DFT results

Crystal; Space group; Functional; Result
ScZrZn2; Fm-3m; PBEsol; "c44 76.13 GPa; ν_VRH 0.300; longitudinal acoustic velocity (polycrystalline average) 5.092 km s⁻¹; transverse sound velocity v_t of the polycrystalline aggregate 2.720 km s⁻¹; elastic Debye temperature θ_D 346.1 K"
La5CS4; I4/m; MACE-MPA-0 (machine-learned potential); "c44 27.34 GPa; ν_VRH 0.277; longitudinal acoustic velocity (polycrystalline average) 4.740 km s⁻¹; transverse sound velocity v_t of the polycrystalline aggregate 2.632 km s⁻¹; elastic Debye temperature θ_D 299.8 K"
NiSnSb; R-3m; MACE-MPA-0 (machine-learned potential); "c44 34.81 GPa; ν_VRH 0.408"
SbH4Br; P4/nmm; r2SCAN+D3(BJ); "c44 12.22 GPa; ν_VRH 0.284"
MgSc5Ir4; P4/mmm; PET-MAD-S 1.6 (machine-learned potential); "c44 63.09 GPa; ν_VRH 0.298; longitudinal acoustic velocity (polycrystalline average) 3.902 km s⁻¹; transverse sound velocity v_t of the polycrystalline aggregate 2.091 km s⁻¹; elastic Debye temperature θ_D 264.3 K"
BaOsF6; R-3m; SevenNet-l3i5+D3(BJ) (machine-learned potential); "c44 15.00 GPa; ν_VRH 0.339; longitudinal acoustic velocity (polycrystalline average) 3.492 km s⁻¹; transverse sound velocity v_t of the polycrystalline aggregate 1.723 km s⁻¹; elastic Debye temperature θ_D 232.1 K"
LaRuIrGa2; I-4m2; MACE-MPA-0 (machine-learned potential); "c44 32.62 GPa; ν_VRH 0.321; longitudinal acoustic velocity (polycrystalline average) 3.861 km s⁻¹; transverse sound velocity v_t of the polycrystalline aggregate 1.984 km s⁻¹; elastic Debye temperature θ_D 246.4 K"
ZrTa2NbN4; P-6m2; SevenNet-l3i5 (machine-learned potential); "c44 152.7 GPa; ν_VRH 0.303; longitudinal acoustic velocity (polycrystalline average) 6.890 km s⁻¹; transverse sound velocity v_t of the polycrystalline aggregate 3.664 km s⁻¹; elastic Debye temperature θ_D 546.5 K"
Ta3Zr3GaBi2; P-62m; MACE-MPA-0 (machine-learned potential); "c44 79.34 GPa; highest Γ-point phonon frequency of the simulation cell 243.1 1/cm; ν_VRH 0.311; longitudinal acoustic velocity (polycrystalline average) 3.936 km s⁻¹; transverse sound velocity v_t of the polycrystalline aggregate 2.063 km s⁻¹; elastic Debye temperature θ_D 249.9 K"
CrNi5; P4/mmm; SevenNet-l3i5 (machine-learned potential); "c44 103.9 GPa; ν_VRH 0.339; longitudinal acoustic velocity (polycrystalline average) 6.102 km s⁻¹; transverse sound velocity v_t of the polycrystalline aggregate 3.012 km s⁻¹; elastic Debye temperature θ_D 453.7 K"
HfV6Ge6; P6/mmm; PET-MAD-S 1.6 (machine-learned potential); "c44 108.0 GPa; ν_VRH 0.213; longitudinal acoustic velocity (polycrystalline average) 6.138 km s⁻¹; transverse sound velocity v_t of the polycrystalline aggregate 3.707 km s⁻¹; elastic Debye temperature θ_D 494.9 K"
CaPt3Ga2; P6/mmm; PBEsol; "c44 64.86 GPa; ν_VRH 0.290; longitudinal acoustic velocity (polycrystalline average) 4.555 km s⁻¹; transverse sound velocity v_t of the polycrystalline aggregate 2.477 km s⁻¹; elastic Debye temperature θ_D 316.7 K"
BeAg2Cl4; I-42m; r²SCAN; "c44 2.52 GPa; highest Γ-point phonon frequency of the simulation cell 530.6 1/cm; ν_VRH 0.459; longitudinal acoustic velocity (polycrystalline average) 2.534 km s⁻¹; transverse sound velocity v_t of the polycrystalline aggregate 0.701 km s⁻¹; elastic Debye temperature θ_D 80.54 K"
La2Ru2SnSi; P4mm; MACE-MPA-0 (machine-learned potential); "c44 18.13 GPa; ν_VRH 0.275; longitudinal acoustic velocity (polycrystalline average) 3.671 km s⁻¹; transverse sound velocity v_t of the polycrystalline aggregate 2.044 km s⁻¹; elastic Debye temperature θ_D 237.2 K"
LaPtPdIn; P63mc; PET-OMAD-S (machine-learned potential); "c44 26.08 GPa; ν_VRH 0.373; longitudinal acoustic velocity (polycrystalline average) 3.509 km s⁻¹; transverse sound velocity v_t of the polycrystalline aggregate 1.577 km s⁻¹; elastic Debye temperature θ_D 190.1 K"
YZr3Al8; P3m1; MACE-MPA-0 (machine-learned potential); "c44 70.79 GPa; ν_VRH 0.237"
Ba2Ca7; P-31m; PET-OMat-S (machine-learned potential); "c44 5.38 GPa; ν_VRH 0.318"
CrWCN; P3m1; MACE-MPA-0 (machine-learned potential); "c44 90.54 GPa; ν_VRH 0.329; longitudinal acoustic velocity (polycrystalline average) 6.049 km s⁻¹; transverse sound velocity v_t of the polycrystalline aggregate 3.053 km s⁻¹; elastic Debye temperature θ_D 485.5 K"
Co2NiCu; R3m; EAM (force field); "c44 57.74 GPa; ν_VRH 0.314; longitudinal acoustic velocity (polycrystalline average) 5.302 km s⁻¹; transverse sound velocity v_t of the polycrystalline aggregate 2.763 km s⁻¹; elastic Debye temperature θ_D 411.0 K"
lithium niobate-type MgTiO3; -; SevenNet-0 (machine-learned potential); "c44 54.47 GPa; ν_VRH 0.314"
MgPd4Zn3; P4/mmm; MACE-MPA-0 (machine-learned potential); "c44 71.29 GPa; ν_VRH 0.358"
HfZr3Au2; P4mm; SevenNet-l3i5 (machine-learned potential); "c44 44.75 GPa; ν_VRH 0.387; longitudinal acoustic velocity (polycrystalline average) 3.883 km s⁻¹; transverse sound velocity v_t of the polycrystalline aggregate 1.670 km s⁻¹; elastic Debye temperature θ_D 202.8 K"
TaWC; P-3m1; PET-OMat-S (machine-learned potential); "c44 112.1 GPa; ν_VRH 0.292"
ZrMnCu4; F-43m; r²SCAN; "c44 72.10 GPa; highest Γ-point phonon frequency of the simulation cell 326.1 1/cm; highest spin magnetic moment among all atomic sites 4.168 Bohr magnetons; orbital magnetic moment of the most magnetic element 0.007 Bohr magnetons; ν_VRH 0.294; longitudinal acoustic velocity (polycrystalline average) 5.321 km s⁻¹"
SnGe3S2Se2; R3m; PET-OMat-S (machine-learned potential); "c44 26.86 GPa; ν_VRH 0.261; longitudinal acoustic velocity (polycrystalline average) 3.497 km s⁻¹; transverse sound velocity v_t of the polycrystalline aggregate 1.988 km s⁻¹; elastic Debye temperature θ_D 229.2 K"
HfZr2Fe9; R-3m; PET-OMat-S (machine-learned potential); "c44 60.24 GPa; highest Γ-point phonon frequency of the simulation cell 344.9 1/cm; ν_VRH 0.276; longitudinal acoustic velocity (polycrystalline average) 4.926 km s⁻¹; transverse sound velocity v_t of the polycrystalline aggregate 2.739 km s⁻¹; elastic Debye temperature θ_D 379.1 K"
Al2PbBr6; R3; rev-vdW-DF2; "c44 3.88 GPa; highest Γ-point phonon frequency of the simulation cell 464.4 1/cm; ν_VRH 0.283; directionally averaged hole effective mass (harmonic mean) 1.273 m_0"
Y2CuAl3; P63/mmc; SevenNet-l3i5 (machine-learned potential); "c44 29.96 GPa; ν_VRH 0.316; longitudinal acoustic velocity (polycrystalline average) 5.017 km s⁻¹; transverse sound velocity v_t of the polycrystalline aggregate 2.604 km s⁻¹; elastic Debye temperature θ_D 322.5 K"
SbP3; R3; PET-OMat-S (machine-learned potential); "c44 32.86 GPa; ν_VRH 0.144; longitudinal acoustic velocity (polycrystalline average) 3.878 km s⁻¹; transverse sound velocity v_t of the polycrystalline aggregate 2.499 km s⁻¹; elastic Debye temperature θ_D 286.4 K"
Co3NiCu3; R3m; EAM (force field); "c44 52.60 GPa; ν_VRH 0.312; longitudinal acoustic velocity (polycrystalline average) 5.086 km s⁻¹; transverse sound velocity v_t of the polycrystalline aggregate 2.660 km s⁻¹; elastic Debye temperature θ_D 393.8 K"
Ta2NbCo9; R-3m; MACE-MPA-0 (machine-learned potential); "c44 86.51 GPa; ν_VRH 0.313; longitudinal acoustic velocity (polycrystalline average) 5.820 km s⁻¹; transverse sound velocity v_t of the polycrystalline aggregate 3.036 km s⁻¹; elastic Debye temperature θ_D 439.6 K"
Mg2Cd2Se3Te; R3m; MACE-MPA-0+D3(BJ) (machine-learned potential); "c44 10.53 GPa; ν_VRH 0.368; longitudinal acoustic velocity (polycrystalline average) 3.678 km s⁻¹; transverse sound velocity v_t of the polycrystalline aggregate 1.683 km s⁻¹; elastic Debye temperature θ_D 183.7 K"